compound, symmetry, theory, result
Cm, P63/mmc, r2SCAN, mass per unit volume 13.08 g/cm³; energy above the convex hull of competing phases 5 meV/atom; E_coh 3.78 eV per atom; Fermi-level density of states 1.16 per eV per atom
CaTi2O4, I4122, r2SCAN, mass per unit volume 4.07 g/cm³; energy above the convex hull of competing phases 113 meV/atom; E_coh 6.41 eV per atom
Sr8Ru4WTeO24, P-1, r2SCAN, mass per unit volume 6.13 g/cm³; energy above the convex hull of competing phases 27 meV/atom; E_coh 5.35 eV per atom
Cu2ZnGe2, I41/amd, r2SCAN, mass per unit volume 7.16 g/cm³; energy above the convex hull of competing phases 235 meV/atom; E_coh 3.22 eV per atom; Fermi-level density of states 0.31 per eV per atom